Computed values

Q: What does HSEsol give for FeSi2 [P4/mmm] (+2% uniaxial strain along [001])?
A: The density of states within about 0.2 eV of the Fermi energy is 0.294 states/eV per atom, the mean Fermi speed is 3.101 10⁵ m/s, the strain-induced change in total energy is 6.990 meV atom⁻¹ and the uniaxial normal stress (compression negative) is 9.621 GPa.

Q: What does WC give for Sc6Al2CN [#225]?
A: The density of states within about 0.2 eV of the Fermi energy is 0.337 states/eV per atom.

Task: estimate the LDA result for YIr4In [#216].
Answer: density of states within about 0.2 eV of the Fermi energy 1.018 states/eV per atom

Task: estimate the HSEsol result for V3N [#182] (lattice fixed to that of W3N).
Answer: density of states within about 0.2 eV of the Fermi energy 0.588 states/eV per atom